First-principles data

Al<sub>3</sub>Ni<sub>12</sub>V<sub>2</sub>Zr<sub>13</sub> (space group No. 1), dopants close together; DFT-HSE06; N(E) within ~0.4 eV of E<sub>F</sub> 0.539 states/eV per atom; spin polarization P close to the Fermi level -1.79 %; total spin magnetic moment of the cell 4.441 μB; largest local spin magnetic moment μ<sub>spin</sub> 2.620 μB